| Compound | Symmetry | Method | Computed bandgap [eV] | observed |
|---|---|---|---|---|
| C$_{2}$O$_{6}$PuRb | C2/c, No. 15 | r2SCAN+U | 1.79 | - |
| MoBr2Cl3 | P-1 | hybrid DFT (HSE06) | 1.06 | - |
| Al$_{2}$Sb$_{2}$Sr | R$\bar{3}$m, No. 166 | hybrid DFT (HSE06) | 0.32 | - |
| BaBi$_{2}$Se$_{4}$ | Cmcm, No. 63 | hybrid DFT (HSE06) | 1.11 | - |
| O$_{11}$PbV$_{6}$ | C2/m, No. 12 | hybrid DFT (HSE06) | 1.20 | - |
| C$_{16}$H$_{14}$O$_{4}$S$_{2}$ | P$\bar{1}$, No. 2 | hybrid DFT (HSE06) | 3.78 | - |
| CaI2 | P-3m1 | hybrid DFT (HSE06) | 4.55 | band gap 6.0 eV |
| Mn$_{2}$Nb$_{6}$Ti | C2/m, No. 12 | DFT (r2SCAN) | 0.00 | - |
| Na3Mn2TaS6 | C2/m | hybrid DFT (HSE06) | 1.55 | - |
| RhOF | P21 | hybrid DFT (HSE06) | 1.53 | - |
| Au$_{2}$TiZn$_{2}$ | Cmcm, No. 63 | DFT (r2SCAN) | 0.00 | - |
| FrMnCl3 | P63/mmc | hybrid DFT (HSE06) | 5.37 | - |
| CFeMgRu$_{2}$ | P4/mmm, No. 123 | hybrid DFT (HSE06) | 0.00 | - |
| Nb$_{3}$O$_{24}$P$_{6}$Sb | Pc, No. 7 | hybrid DFT (HSE06) | 2.91 | - |
| HfIr$_{6}$Nb | P4/mmm, No. 123 | DFT (r2SCAN) | 0.00 | - |
| Ca$_{2}$Fe$_{3}$O$_{8}$ | P$\bar{1}$, No. 2 | r2SCAN+U | 1.00 | - |